Calculated properties

potassium nickel phosphate (KNiPO₄) [Pna2₁, no. 33] | r2SCAN+U | electron density of states mass: 21 m_e | effective density of conduction states at 300 K: 2.4e+21 per cm³ | distance to the next conduction band of its spin: 0.00 eV | hole mass: 11 m_e | hole density of states mass: 7.6 m_e | effective density of valence states at 300 K: 5.2e+20 per cm³